First-principles data

TiNF₂(a) → TiF₂(a) + N(a) step on the TiN(100) slab with a terminating layer of N and Ti atoms
functional: rev-vdW-DF2
stretched Ti-N bond length in the TS geometry (bond breaking): 2.74 angstrom
ν‡ (magnitude of the imaginary frequency, fixed slab): 100 1/cm
Bader charge on the adsorbate in the transition state (net): -0.76 e
ZPE difference between transition state and initial state: -0.04 eV